Calculated properties

GeV<sub>5</sub> (space group Cmmm, No. 65)
functional: DFT (r2SCAN)
V-3d N(E<sub>F</sub>) per eV per V atom: 0.85
Ge-4s N(E<sub>F</sub>) per eV per Ge atom: 0.014
Ge-4p N(E<sub>F</sub>) per eV per Ge atom: 0.11

Zr4AuSnC2 (space group P-6m2)
functional: DFT (r2SCAN)
wavelength of the dip in reflectivity: 660 nm
dip reflectance: 43 %

CrS<sub>3</sub>Tl<sub>3</sub> (space group P2<sub>1</sub>/m, No. 11)
functional: r2SCAN+rVV10
C44: 10.3 GPa
C55: 10.7 GPa
C66: 27.9 GPa
C15: 0.8 GPa
C25: 1.4 GPa
C35: 1.0 GPa

Ag<sub>2</sub>BaS<sub>4</sub>V (space group I222, No. 23)
functional: DFT (r2SCAN)
ΔE<sub>f</sub>: -1.07 eV/atom

Sr2GaPaO6 (space group P21/c)
functional: DFT (r2SCAN)
electron density-of-states effective mass: 29 m_e
effective density of states in the conduction band at 300 K: 4e+21 per cm³
energy offset of the second conduction band from the first: 0.00 eV
effective mass of a hole (m*<sub>h</sub>): 1.6 m_e
valence-band density-of-states effective mass: 4.0 m_e
effective density of states in the valence band at 300 K: 2e+20 per cm³

BaGeZn (space group P-6m2, No. 187)
functional: DFT (r2SCAN)
plasma frequency: 1.22 eV
RMS Fermi velocity: 2.43 ×10⁵ m/s
ρλ: 122 ×10⁻¹⁶ Ω m²
minimum unscreened plasma frequency: 0.67 eV
Drude plasma energy (maximum over directions): 1.41 eV
resistivity scaling figure of merit ρλ for the best axis: 100 ×10⁻¹⁶ Ω m²

CoGa<sub>2</sub>Zr (space group Cmcm, No. 63)
functional: DFT (r2SCAN)
volume: 15.2 Å^3/atom

Ca<sub>2</sub>Co<sub>2</sub>Ga (space group Immm, No. 71)
functional: DFT (r2SCAN)
ΔE<sub>f</sub>: -0.07 eV/atom

Ni<sub>4</sub>PtV<sub>3</sub> (space group I4/mmm, No. 139)
functional: DFT (r2SCAN)
mean net atomic charge of V from Bader analysis: 0.98 e
mean net atomic charge of Ni from Bader analysis: -0.46 e
mean net atomic charge of Pt from Bader analysis: -1.09 e

SrSc4Pd5 (space group P4/mmm)
functional: DFT (r2SCAN)
remark: metallic, and in good metals electrons carry most of the heat
K/μ: 2.63
longitudinal wave velocity: 4.58 km/s
transverse sound velocity: 2.30 km/s
average sound velocity: 2.58 km/s
Debye temperature (Θ<sub>D</sub>): 287 K
κ<sub>ph</sub>,min: 0.71 W/(m K)

PSSe<sub>3</sub>Y (space group P-1, No. 2)
functional: r2SCAN+rVV10
EFG V<sub>zz</sub> (Y): -2.48 ×10²¹ V/m²
Y-site field-gradient asymmetry parameter: 0.99
EFG V<sub>zz</sub> (P): -1.66 ×10²¹ V/m²
P-site field-gradient asymmetry parameter: 0.44
EFG V<sub>zz</sub> (S): 17.5 ×10²¹ V/m²
S-site field-gradient asymmetry parameter: 0.08

Cu<sub>4</sub>O<sub>9</sub>P<sub>2</sub> (space group P-1, No. 2)
functional: r2SCAN+U
ΔE<sub>f</sub>: -1.64 eV/atom

Sr2Ir3AuSb4 (space group P-4m2)
functional: DFT (r2SCAN)
D(E<sub>F</sub>) with spin-orbit interaction: 0.45 per eV per atom

FeGa<sub>2</sub>Ge<sub>4</sub>La<sub>2</sub> (space group I4/mmm, No. 139)
functional: DFT (r2SCAN)
La-5d N(E<sub>F</sub>) per eV per La atom: 0.34
La-4f N(E<sub>F</sub>) per eV per La atom: 0.16
Fe-3d N(E<sub>F</sub>) per eV per Fe atom: 1.19
Ga-4s N(E<sub>F</sub>) per eV per Ga atom: 0.055
Ga-4p N(E<sub>F</sub>) per eV per Ga atom: 0.18
Ge-4s N(E<sub>F</sub>) per eV per Ge atom: 0.046

AgSc<sub>3</sub> (space group Immm, No. 71)
functional: DFT (r2SCAN)
colour parameter L*: 77
colour parameter a*: -2
b* coordinate in CIELAB colour space: 6
CIELAB chroma C*: 6

MnSc2S4 (space group C2/m)
functional: hybrid DFT (HSE06)
calculated electronic band gap: 2.15 eV

Ag<sub>3</sub>Au<sub>4</sub>Ga (space group I4/mmm, No. 139)
functional: DFT (r2SCAN)
N(E<sub>F</sub>): 0.25 per eV per atom

K<sub>3</sub>NaO<sub>6</sub>Os (space group R-3c, No. 167)
functional: DFT (r2SCAN)
hole effective mass in the ab plane: 12 m_e
m<sub>h</sub>* along c: 10 m_e

C<sub>6</sub>H<sub>3</sub>Br<sub>3</sub>O<sub>2</sub> (space group P2<sub>1</sub>2<sub>1</sub>2<sub>1</sub>, No. 19)
functional: hybrid DFT (HSE06)
calculated E<sub>g</sub> (direct): 4.20 eV
calculated E<sub>g</sub> (with SOC): 4.19 eV

CoLa<sub>4</sub>O<sub>8</sub> (space group C2/c, No. 15)
functional: r2SCAN+U
number of 5d electrons per lanthanum atom in filled states: 1.1
mean energy of the filled lanthanum 5d states measured from the valence band edge: -2.36 eV
number of 4f electrons per lanthanum atom in filled states: 0.2
mean energy of the filled lanthanum 4f states measured from the valence band edge: -1.52 eV
number of 3d electrons per cobalt atom in filled states: 6.9
mean energy of the filled cobalt 3d states measured from the valence band edge: -3.44 eV

Ce<sub>5</sub>O<sub>12</sub>Ta<sub>2</sub> (space group C2/m, No. 12)
functional: r2SCAN+U
max. atomic-sphere spin moment m<sub>s</sub>: 0.98 Bohr magnetons

InLi<sub>8</sub>O<sub>6</sub> (space group R-3, No. 148)
functional: DFT (r2SCAN)
volume-normalized absorption cross section of a small nanosphere in water (400–700 nm): 5.3 μm²/μm³
volume-normalized absorption cross section of a small nanosphere in water (700–1350 nm): 18 μm²/μm³

Mg3Zr12Ti (space group P4/mmm)
functional: DFT (r2SCAN)
ΔE<sub>f</sub>: 0.05 eV/atom

Cl<sub>5</sub>FeI (space group C2/c, No. 15)
functional: r2SCAN+U+rVV10
energy above the hull (EAH): 154 meV per atom
ρ: 2.84 g cm⁻³
heat of formation with spin-orbit effects included: -0.561 eV/atom

BaCuFeO<sub>5</sub>Y (space group P4mm, No. 99)
functional: r2SCAN+U
EFG V<sub>zz</sub> (Cu): -6.43 ×10²¹ V/m²
Cu-site field-gradient asymmetry parameter: 0.00
Cu quadrupolar coupling constant C<sub>Q</sub> (absolute value): 34.2 MHz
highest-frequency Cu NQR line: 17.1 MHz
EFG V<sub>zz</sub> (Fe): -0.48 ×10²¹ V/m²
Fe-site field-gradient asymmetry parameter: 0.00

Mg2Ni3Cu (space group R-3m)
functional: DFT (r2SCAN)
ρ × λ (worst axis): 10.3 ×10⁻¹⁶ Ω m²

Ge<sub>4</sub>Ni<sub>2</sub>TiZr (space group P4mm, No. 99)
functional: DFT (r2SCAN)
local magnetic moment on Zr: 0.06 Bohr magnetons
local magnetic moment on Ti: 0.18 Bohr magnetons
local magnetic moment on Ni: 0.46 Bohr magnetons

CsCaTaS4 (space group P21/m)
functional: r2SCAN+rVV10 shifted to the HSE06 gap
static refractive index n(0): 2.14
electronic contribution to the dielectric constant: 4.60
refractive index n (λ = 589 nm): 2.25
long-wavelength birefringence: 0.058
birefringence (λ = 589 nm): 0.075
Abbe number: 14

Ta7Nb3 (space group P21/m)
functional: DFT (r2SCAN)
mean net atomic charge of Ta from Bader analysis: -0.05 e
mean net atomic charge of Nb from Bader analysis: 0.11 e

AlV<sub>2</sub>W (space group Ama2, No. 40)
functional: DFT (r2SCAN)
N(E<sub>F</sub>): 0.91 per eV per atom

O<sub>2</sub>Zr (space group Pnma, No. 62)
functional: DFT (r2SCAN)
EFG V<sub>zz</sub> (Zr): 4.23 ×10²¹ V/m²
Zr-site field-gradient asymmetry parameter: 0.28
Zr quadrupolar coupling constant C<sub>Q</sub> (absolute value): 18.0 MHz
highest-frequency Zr NQR line: 5.32 MHz

Cl<sub>2</sub>NiO<sub>8</sub> (space group R-3, No. 148)
functional: r2SCAN+rVV10
mean Bader basin volume V<sub>Bader</sub> of Ni: 8.7 Å³
mean Bader basin volume V<sub>Bader</sub> of Cl: 5.4 Å³
mean Bader basin volume V<sub>Bader</sub> of O: 13.8 Å³